monoclinic GeSSe (C2, no. 5) by PET-OMAD-S (machine-learned potential) (remark: without LO-TO splitting) → highest optical phonon frequency at Γ 328 cm⁻¹
tetragonal InSc4N5 (I4/m, no. 87) by DFT-PBEsol (remark: without LO-TO splitting) → highest optical phonon frequency at Γ 549 cm⁻¹
hexagonal tungsten carbide by rev-vdW-DF2 (remark: without LO-TO splitting) → highest optical phonon frequency at Γ 613 cm⁻¹
tetragonal TlNaCl2 (P4/mmm, no. 123) by PET-OMat-S (machine-learned potential) (remark: without LO-TO splitting) → highest optical phonon frequency at Γ 178 cm⁻¹
GeS2 (germanium disulfide), two-dimensional structure, biaxial in-plane strain ε = +1.6% by DFT-PBE (remark: without LO-TO splitting) → highest optical phonon frequency at Γ 443 cm⁻¹
orthorhombic PbSnO3 (lead metastannate) (Amm2, no. 38), +1.5% (010) biaxial strain by PET-MAD-S 1.6 (machine-learned potential) (remark: without LO-TO splitting) → highest optical phonon frequency at Γ 633 cm⁻¹
cubic perovskite cesium cadmium fluoride, +2% [110] uniaxial strain, lateral dimensions fixed by DFT-PBEsol (remark: without LO-TO splitting) → highest optical phonon frequency at Γ 377 cm⁻¹
Cd3GaC (Pm-3m) by DFT-PBE (remark: without LO-TO splitting) → highest optical phonon frequency at Γ 378 cm⁻¹